Computed values

r2SCAN+rVV10 gives PtAsSe4 [C2/m] an Im ε<sub>inter</sub> at ħω = 3 eV of 21 and an Im ε<sub>inter</sub> at ħω = 5 eV of 7.8.
r2SCAN predicts that BaMgAlGe2 [I-4m2] has an Im ε<sub>inter</sub> at ħω = 0.5 eV of 17, an Im ε<sub>inter</sub> at ħω = 0.75 eV of 13, an Im ε<sub>inter</sub> at ħω = 1 eV of 10, an Im ε<sub>inter</sub> at ħω = 1.25 eV of 11, an Im ε<sub>inter</sub> at ħω = 1.5 eV of 13 and an Im ε<sub>inter</sub> at ħω = 2 eV of 16.
r2SCAN predicts that Ti4WGa3 [I4/mmm] has an Im ε<sub>inter</sub> at ħω = 3 eV of 22 and an Im ε<sub>inter</sub> at ħω = 5 eV of 12.
r2SCAN predicts that Pt5Zn2Si [Pbam] has an Im ε<sub>inter</sub> at ħω = 3 eV of 12 and an Im ε<sub>inter</sub> at ħω = 5 eV of 7.4.
r2SCAN predicts that ThAg<sub>5</sub> [F-43m, No. 216] has an Im ε<sub>inter</sub> at ħω = 0.5 eV of 29, an Im ε<sub>inter</sub> at ħω = 0.75 eV of 50, an Im ε<sub>inter</sub> at ħω = 1 eV of 39, an Im ε<sub>inter</sub> at ħω = 1.25 eV of 36, an Im ε<sub>inter</sub> at ħω = 1.5 eV of 35 and an Im ε<sub>inter</sub> at ħω = 2 eV of 16.
r2SCAN gives BaSi<sub>2</sub> [P6/mmm, No. 191] an Im ε<sub>inter</sub> at ħω = 3 eV of 10 and an Im ε<sub>inter</sub> at ħω = 5 eV of 7.8.
r2SCAN predicts that Hf3Zn3N [Fd-3m] has an Im ε<sub>inter</sub> at ħω = 0.5 eV of 46, an Im ε<sub>inter</sub> at ħω = 0.75 eV of 53, an Im ε<sub>inter</sub> at ħω = 1 eV of 38, an Im ε<sub>inter</sub> at ħω = 1.25 eV of 29, an Im ε<sub>inter</sub> at ħω = 1.5 eV of 20 and an Im ε<sub>inter</sub> at ħω = 2 eV of 19.
r2SCAN gives YbCu4Cd [F-43m] an Im ε<sub>inter</sub> at ħω = 3 eV of 8.0 and an Im ε<sub>inter</sub> at ħω = 5 eV of 4.0.
r2SCAN gives YNbB<sub>4</sub> [Immm, No. 71] an Im ε<sub>inter</sub> at ħω = 3 eV of 11 and an Im ε<sub>inter</sub> at ħω = 5 eV of 10.
r2SCAN predicts that W<sub>2</sub>AlB [P6<sub>3</sub>/mmc, No. 194] has an Im ε<sub>inter</sub> at ħω = 3 eV of 14 and an Im ε<sub>inter</sub> at ħω = 5 eV of 15.
r2SCAN predicts that Pt<sub>3</sub>In [P6<sub>3</sub>/mmc, No. 194] has an Im ε<sub>inter</sub> at ħω = 3 eV of 13 and an Im ε<sub>inter</sub> at ħω = 5 eV of 5.3.
r2SCAN predicts that Pu2C3-type Yb<sub>2</sub>C<sub>3</sub> has an Im ε<sub>inter</sub> at ħω = 3 eV of 1.9 and an Im ε<sub>inter</sub> at ħω = 5 eV of 6.2.
r2SCAN gives Zr<sub>2</sub>CuAuGa<sub>2</sub> [P3m1, No. 156] an Im ε<sub>inter</sub> at ħω = 3 eV of 13 and an Im ε<sub>inter</sub> at ħω = 5 eV of 10.
r2SCAN gives LaRh<sub>4</sub>Bi [F-43m, No. 216] an Im ε<sub>inter</sub> at ħω = 0.5 eV of 130, an Im ε<sub>inter</sub> at ħω = 0.75 eV of 89, an Im ε<sub>inter</sub> at ħω = 1 eV of 58, an Im ε<sub>inter</sub> at ħω = 1.25 eV of 56, an Im ε<sub>inter</sub> at ħω = 1.5 eV of 48 and an Im ε<sub>inter</sub> at ħω = 2 eV of 26.
r2SCAN gives Au8Zn3In2 [Cmmm] an Im ε<sub>inter</sub> at ħω = 0.5 eV of 114, an Im ε<sub>inter</sub> at ħω = 0.75 eV of 57, an Im ε<sub>inter</sub> at ħω = 1 eV of 28, an Im ε<sub>inter</sub> at ħω = 1.25 eV of 16, an Im ε<sub>inter</sub> at ħω = 1.5 eV of 12 and an Im ε<sub>inter</sub> at ħω = 2 eV of 11.
r2SCAN gives Ni<sub>2</sub>ZnIn [Fm-3m, No. 225] an Im ε<sub>inter</sub> at ħω = 0.5 eV of 5.3, an Im ε<sub>inter</sub> at ħω = 0.75 eV of 3.9, an Im ε<sub>inter</sub> at ħω = 1 eV of 7.0, an Im ε<sub>inter</sub> at ħω = 1.25 eV of 11, an Im ε<sub>inter</sub> at ħω = 1.5 eV of 11 and an Im ε<sub>inter</sub> at ħω = 2 eV of 8.8.
r2SCAN predicts that BaPtSn<sub>2</sub>Si [I4mm, No. 107] has an Im ε<sub>inter</sub> at ħω = 0.5 eV of 47, an Im ε<sub>inter</sub> at ħω = 0.75 eV of 41, an Im ε<sub>inter</sub> at ħω = 1 eV of 33, an Im ε<sub>inter</sub> at ħω = 1.25 eV of 22, an Im ε<sub>inter</sub> at ħω = 1.5 eV of 15 and an Im ε<sub>inter</sub> at ħω = 2 eV of 21.
r2SCAN predicts that Ti<sub>3</sub>TaAl<sub>2</sub> [P-3m1, No. 164] has an Im ε<sub>inter</sub> at ħω = 0.5 eV of 46, an Im ε<sub>inter</sub> at ħω = 0.75 eV of 37, an Im ε<sub>inter</sub> at ħω = 1 eV of 31, an Im ε<sub>inter</sub> at ħω = 1.25 eV of 28, an Im ε<sub>inter</sub> at ħω = 1.5 eV of 24 and an Im ε<sub>inter</sub> at ħω = 2 eV of 24.
r2SCAN+rVV10 gives Hg2HfCl5 [P-1] an Im ε<sub>inter</sub> at ħω = 3 eV of 1.3 and an Im ε<sub>inter</sub> at ħω = 5 eV of 5.4.
r2SCAN gives Y<sub>2</sub>AuIn [Amm2, No. 38] an Im ε<sub>inter</sub> at ħω = 3 eV of 6.4 and an Im ε<sub>inter</sub> at ħω = 5 eV of 8.0.
r2SCAN predicts that MgAg2ZnGa2 [P21/m] has an Im ε<sub>inter</sub> at ħω = 0.5 eV of 86, an Im ε<sub>inter</sub> at ħω = 0.75 eV of 70, an Im ε<sub>inter</sub> at ħω = 1 eV of 50, an Im ε<sub>inter</sub> at ħω = 1.25 eV of 41, an Im ε<sub>inter</sub> at ħω = 1.5 eV of 42 and an Im ε<sub>inter</sub> at ħω = 2 eV of 28.
r2SCAN predicts that MgHfAs<sub>2</sub> [R-3m, No. 166] has an Im ε<sub>inter</sub> at ħω = 0.5 eV of 1.4, an Im ε<sub>inter</sub> at ħω = 0.75 eV of 0.44, an Im ε<sub>inter</sub> at ħω = 1 eV of 0.62, an Im ε<sub>inter</sub> at ħω = 1.25 eV of 6.2, an Im ε<sub>inter</sub> at ħω = 1.5 eV of 21 and an Im ε<sub>inter</sub> at ħω = 2 eV of 17.
r2SCAN predicts that CaY<sub>4</sub>Pd<sub>15</sub> [P4/mmm, No. 123] has an Im ε<sub>inter</sub> at ħω = 0.5 eV of 16, an Im ε<sub>inter</sub> at ħω = 0.75 eV of 3.6, an Im ε<sub>inter</sub> at ħω = 1 eV of 4.7, an Im ε<sub>inter</sub> at ħω = 1.25 eV of 14, an Im ε<sub>inter</sub> at ħω = 1.5 eV of 13 and an Im ε<sub>inter</sub> at ħω = 2 eV of 13.
r2SCAN predicts that In<sub>2</sub>GaSn<sub>2</sub> [C2/m, No. 12] has an Im ε<sub>inter</sub> at ħω = 3 eV of 5.7 and an Im ε<sub>inter</sub> at ħω = 5 eV of 1.4.
r2SCAN predicts that Sr<sub>2</sub>MgCu<sub>3</sub>As<sub>4</sub> [P-4m2, No. 115] has an Im ε<sub>inter</sub> at ħω = 0.5 eV of 6.9, an Im ε<sub>inter</sub> at ħω = 0.75 eV of 5.7, an Im ε<sub>inter</sub> at ħω = 1 eV of 4.6, an Im ε<sub>inter</sub> at ħω = 1.25 eV of 4.0, an Im ε<sub>inter</sub> at ħω = 1.5 eV of 3.7 and an Im ε<sub>inter</sub> at ħω = 2 eV of 5.3.
r2SCAN predicts that Ca<sub>2</sub>ZnIn<sub>3</sub> [Pmm2, No. 25] has an Im ε<sub>inter</sub> at ħω = 0.5 eV of 30, an Im ε<sub>inter</sub> at ħω = 0.75 eV of 13, an Im ε<sub>inter</sub> at ħω = 1 eV of 6.3, an Im ε<sub>inter</sub> at ħω = 1.25 eV of 8.3, an Im ε<sub>inter</sub> at ħω = 1.5 eV of 25 and an Im ε<sub>inter</sub> at ħω = 2 eV of 22.
r2SCAN gives LaYInGa [P4mm, No. 99] an Im ε<sub>inter</sub> at ħω = 0.5 eV of 14, an Im ε<sub>inter</sub> at ħω = 0.75 eV of 31, an Im ε<sub>inter</sub> at ħω = 1 eV of 49, an Im ε<sub>inter</sub> at ħω = 1.25 eV of 42, an Im ε<sub>inter</sub> at ħω = 1.5 eV of 32 and an Im ε<sub>inter</sub> at ħω = 2 eV of 26.
r2SCAN gives ZrTiCoPd [P4mm, No. 99] an Im ε<sub>inter</sub> at ħω = 0.5 eV of 69, an Im ε<sub>inter</sub> at ħω = 0.75 eV of 54, an Im ε<sub>inter</sub> at ħω = 1 eV of 44, an Im ε<sub>inter</sub> at ħω = 1.25 eV of 30, an Im ε<sub>inter</sub> at ħω = 1.5 eV of 26 and an Im ε<sub>inter</sub> at ħω = 2 eV of 18.
r2SCAN gives La<sub>6</sub>CuZn<sub>5</sub> [Immm, No. 71] an Im ε<sub>inter</sub> at ħω = 0.5 eV of 44, an Im ε<sub>inter</sub> at ħω = 0.75 eV of 27, an Im ε<sub>inter</sub> at ħω = 1 eV of 26, an Im ε<sub>inter</sub> at ħω = 1.25 eV of 31, an Im ε<sub>inter</sub> at ħω = 1.5 eV of 28 and an Im ε<sub>inter</sub> at ħω = 2 eV of 21.
r2SCAN predicts that HfMn<sub>2</sub>Si<sub>2</sub> [I4/mmm, No. 139] has an Im ε<sub>inter</sub> at ħω = 0.5 eV of 47, an Im ε<sub>inter</sub> at ħω = 0.75 eV of 34, an Im ε<sub>inter</sub> at ħω = 1 eV of 26, an Im ε<sub>inter</sub> at ħω = 1.25 eV of 22, an Im ε<sub>inter</sub> at ħω = 1.5 eV of 20 and an Im ε<sub>inter</sub> at ħω = 2 eV of 20.
r2SCAN predicts that Y<sub>2</sub>MgPt<sub>4</sub>Zn<sub>3</sub> [P-4m2, No. 115] has an Im ε<sub>inter</sub> at ħω = 3 eV of 8.9 and an Im ε<sub>inter</sub> at ħω = 5 eV of 5.5.
r2SCAN gives Ta8Nb2Au [C2/m] an Im ε<sub>inter</sub> at ħω = 0.5 eV of 131, an Im ε<sub>inter</sub> at ħω = 0.75 eV of 78, an Im ε<sub>inter</sub> at ħω = 1 eV of 53, an Im ε<sub>inter</sub> at ħω = 1.25 eV of 37, an Im ε<sub>inter</sub> at ħω = 1.5 eV of 27 and an Im ε<sub>inter</sub> at ħω = 2 eV of 19.